## amorphous oxide of Ga and Zn in the atomic ratio 1:5, Zn atom (bonded to 4 O at 1.92 to 2.00 Å), non-defective cell, melt-quench realization 5
HSE06 on r2SCAN geometries results
remark: such values missed their lab check; a learned potential made the glass
nuclear quadrupole coupling constant C_Q of ⁶⁷Zn: -12.7 MHz

## gaseous NbPhCl4, name: tetrachloro(phenyl)niobium
binary-encounter-Bethe (BEB) theory on Hartree-Fock orbitals with an ωB97M-V threshold results
remark: not checked against measurements
total electron ionization cross section at 10 eV: 0.165 Å²
total electron ionization cross section at 12 eV: 0.841 Å²
total electron ionization cross section at 15 eV: 3.29 Å²
total electron ionization cross section at 20 eV: 9.59 Å²
total electron ionization cross section at 30 eV: 18.4 Å²
total electron ionization cross section at 50 eV: 25.8 Å²

## Si3N4 (amorphous, surface NH2: 4.3 nm⁻², surface NH: 4.3 nm⁻²), band of the rock of NH2 bonded to Si (the lower in wavenumber of 2 such; one mode per cell) at the reacting site after the step N-H* + HfCl4 → N-HfCl3* + HCl, simulation cell of 1.2 nm²
DFT-PBEsol results
remark: not checked against measurements; one small patch, and a learned potential made the glass; the product may have lower forms; rough, from few k-points
IIR per cell (in-plane, x + y): 34 km/mol

## (100)-oriented aluminum with 6.3 × 10¹⁴ oxygen atoms/cm² added to its bare surface, recoil ejection of O from the surface, one trajectory with 11.14 eV imparted along the outward normal to the topmost atom, O, held to the surface by 3 O-Al bonds, 1.27 nm² surface cell at 0 K
r2SCAN molecular dynamics results
potential energy change ΔV at 4.72 fs along the trajectory: 1.15 eV
potential energy change ΔV at 9.95 fs along the trajectory: 3.72 eV
potential energy change ΔV at 15.13 fs along the trajectory: 5.77 eV
potential energy change ΔV at 22.81 fs along the trajectory: 7.22 eV
potential energy change ΔV at 32.21 fs along the trajectory: 8.11 eV
potential energy change ΔV at 41.24 fs along the trajectory: 8.59 eV

## monoclinic hafnium dioxide [P21/c], defect pair of an Al atom occupying a Hf lattice site and an Al atom occupying a Hf lattice site, total magnetic moment 0 μB for q = 0 and 1 μB for q = -1, metastable configuration at q = -1
DFT-HSE06 results
remark: a lower electronic state was found; one charge is never the lowest (negative U); such values missed their lab check
Franck–Condon relaxation energy in charge state 0 after a vertical transition from charge state -1: 3.00 eV
Huang–Rhys factor in charge state 0, starting from the geometry of charge state -1: 49
1D effective phonon energy ħΩ, charge 0, 0/-1 CCD: 60 meV
1D effective phonon energy ħΩ, charge -1, 0/-1 CCD: 31 meV

## cubic platinum dialuminide [Fm-3m], La diffusion via vacancies, Al-site substitutional–vacancy pair, vacancy also on the Al site
RPBE on r2SCAN geometries results
remark: not checked against measurements; activation energies built on it missed their lab check
3D migration barrier: 1.30 eV

## cubic magnesia [Fm-3m], Hf atom occupying a Mg lattice site, total magnetic moment 1 μB for q = +1 and 2 μB for q = 0
DD-r2SCAN results
remark: such barriers missed their lab check, and real ones can be far lower
classical electron trapping barrier from configuration-coordinate potential energy curves, defect charge +1 before capture: 0.01 eV
Marcus barrier for electron capture in charge state +1: 0.01 eV

## aqueous MoO2(OH)-OMoO2OH + OH⁻ reaction (Mo–O cleavage, MoO3 cluster model), 1 M etchant, +2 explicit H2O, hydrolytic cleavage
ωB97M-V/SMD//B3LYP-D4 results
remark: this method missed its lab check; the metal has fewer neighbors than in many solids, so may react far more easily than its film; the metal may hold too few waters; ωB97M-V's barriers on metals are below measured ones; forms with a further bridge, which can be much lower, were left out
ΔG‡(25 °C, largest rise from reactants or any earlier minimum): 25.7 kJ mol⁻¹
log10 of the pseudo-first-order Eyring rate constant per bond in s⁻¹ at 25 °C and 1 mol/L etchant: 8.3

## ordered Hf0.5Zr0.5O2 [Pc], defect pair of a Ti atom occupying a Hf lattice site and a F atom occupying an O lattice site, polar orthorhombic phase, Hf and Zr in alternate (001) planes, charge -1, spin 1, on the O site with 2 Hf and 1 Zr at a mean 2.11 Å, about C1 symmetry, nucleus: Zr with 7 O at 2.05 to 2.26 Å, 3.89 Å from the atom with the most spin
DFT-HSE06 results
remark: hardly checked against measurements for such a metal; the isotropic part is numerically unsure by about 3 MHz; the isotropic part lacks core polarization
isotropic ⁹¹Zr HFCC: -0.95 MHz

## clean AlAs(110) surface, neutral Bi atom on As's site, surface supercell of 1.36 nm²
r2SCAN+rVV10 results
remark: this method missed its lab check
E_seg (layer 6 → top layer), negative if favorable: -0.87 eV
total-energy difference E_2nd layer − E_6th layer: -0.13 eV
segregation energy from the sixth atomic layer to the third atomic layer, negative if favourable: -0.14 eV
energy of the atom in the fourth layer relative to the sixth layer: -0.03 eV

## Mo [Im-3m], C-N pair (interstitial C and interstitial N), 108-site supercell, 3.11 Å apart, sharing 2 host neighbours, C beside 6 Mo, N beside 6 Mo
RPBE on rescaled r2SCAN geometries results
remark: not checked against measurements; the interaction reaches far, so further shells and periodic images may matter
binding energy Eb (positive values indicate an attractive interaction): 0.276 eV

## atomic B on the Rh(100) surface, 1.7 B atoms/nm², most stable site
rev-vdW-DF2 results
remark: this method missed its lab check on pure metals
energy of adsorption per boron atom from BH3 gas with 3/2 H2 gas given off (negative for an exothermic process): -2.33 eV

## excess chlorine atom in a-Ir45Ta55, one simulation cell, preferred (lowest-energy) site, with Ta at 2.41, 2.43, 2.44, 2.55, 2.67 Å, ZPE neglected
PBEsol on rescaled r2SCAN geometries results
remark: not checked against measurements; a site's energy may be too low, if the glass itself settled; a most stable site has a host atom moved to another place, and a lower one may have been missed; a learned potential made the glass
solution energy per atom at the most stable site relative to Cl2 gas: 0.69 eV

## cubic cobalt monosilicide [P213], substrate-free layer, 0.66 nm thick, parallel to the (100) plane, 12 atomic layers thick, Co/Si termination on both sides, each cut 0.87 Å above the adjacent Co/Si layer, ordered Cl adsorption on the top side at a coverage of 5.2 atoms/nm²
RPBE on rescaled r2SCAN geometries results
remark: not checked against measurements
[E(slab + n Cl) − E(slab) − (n/2) E(Cl2)]/n without ZPE: -1.54 eV

## MoNBr3* → MoNBr2* + Br* on the Mo/N-terminated β-Mo2N(001) surface
optB88-vdW//rev-vdW-DF2 results
remark: the same calculation in rev-vdW-DF2 missed its lab check
activation energy from the adsorbed reactant: 0.04 eV

## bare Ta(110), ordered monolayer of the carboxylic acid C8H8O2 (R-COOH → RCOO* + ½ H2, R = benzyl), 3.72 molecules per nm², 2 per cell
rev-vdW-DF2 results
remark: not checked against measurements
bare-surface work function Φ0: 4.99 eV

## alpha-aluminium oxide, Co in an interstitial position, charge 0, spin 1/2, about C1 symmetry, nucleus: O with 4 Al at 1.89 to 2.00 Å, 2.37 Å from the atom with the most spin
r2SCAN on HSE06 geometries results
remark: this charge is never the stable one; in a test radical the isotropic part was over 25% off the all-electron value
a_iso(¹⁷O): -28.9 MHz
¹⁷O anisotropic hfi parameter (A∥ − a)/2: -4.45 MHz

## monoclinic zirconium oxide, defect pair of an O interstitial and a Ge atom occupying a Zr lattice site, q = 0, 4-coordinate O site, point group C1
RPBE at r2SCAN's lattice results
remark: the structure may be metastable in r2SCAN
O–O bond length at the defect: 1.444 Å

## diamond-cubic germanium [Fd-3m], defect pair of a single vacancy and a substitutional In impurity, at the measured lattice, charge -1, atom: In with 6 Ge at 2.83 to 2.88 Å, part of the defect
DFT-r2SCAN results
remark: the ground state's spin is unsure
ground-state Bader charge of In: 0.55 e

## elementary step PtF6* + H* → PtF5* + HF* on Pt(111)
harmonic transition-state theory on RPBE//rev-vdW-DF2 results
remark: the path may rise further; only an estimate, as no saddle converged
200 °C forward rate constant per site at unit coverages, log10(k/s⁻¹): 8.6
300 °C forward rate constant per site at unit coverages, log10(k/s⁻¹): 9.4
400 °C forward rate constant per site at unit coverages, log10(k/s⁻¹): 9.9
log10 of the reverse rate constant in s⁻¹ at 300 °C, per site at unit coverages: 0.8

## zinc-blende GaSb [F-43m], Si on Sb's site next to interstitial H, charge 0, C3v symmetry, atom: the defect's H, with 1 Si and 1 Ga as neighbours
DFT-r2SCAN results
largest eigenvalue of the on-site force-constant matrix (all other atoms held fixed): 13.1 eV/Å²
second-largest eigenvalue of the single-atom Hessian (all other atoms frozen): 0.68 eV/Å²
on-site force constant along the softest direction (all other atoms fixed): 0.67 eV/Å²
H − D isotopic difference in harmonic zero-point vibrational energy (ZPVE): 49 meV

## bare wurtzite ZnO(10-10), ordered monolayer of the carboxylic acid C13H10O2 (R-COOH → RCOO* + H*, R = biphenyl-4-yl, H* on a surface anion), 3.98 molecules per nm², 2 per cell
r2SCAN+rVV10 on rev-vdW-DF2 geometries results
remark: not checked against measurements
reaction energy per molecule relative to the uncoated surface and gas-phase molecules (negative = favorable): -2.99 eV

## Lu-doped polar orthorhombic ZrO2 (Pca2₁) with Lu on 6.25% of cation sites and charge-compensating vacancies on 1.56% of O sites, lattice-matched to the polar phase's (001) plane under 0% biaxial strain, own minimum-energy orientation, cation disorder from a single Zr30Lu2O63 SQS
DFT-PBEsol results
remark: not checked against measurements
theoretical electronic band gap (counting any defect levels): 3.34 eV

## a-InGaZnO4 with OH coverage of 6.9 nm⁻², C atom (in a molecule with no bond to the surface; bonded to 3 H and C; one of 4 alike) of intact adsorbed SiH3(NiPr2), coverage = 0.86/nm2
r2SCAN ΔSCF on r2SCAN+rVV10 geometries results
remark: not checked against measurements; one small patch, and a learned potential made the glass; the surface is metastable, as it has a lower form
C 1s core-level shift with respect to C bound to 3 H and another C in gaseous SiH3(NiPr2): -0.62 eV
initial-state C 1s binding energy shift with respect to C bound to 3 H and another C in gaseous SiH3(NiPr2): 0.31 eV
relaxation contribution to the C 1s chemical shift, referenced to carbon bonded to 3 H and one C in the free SiH3(NiPr2) molecule: -0.93 eV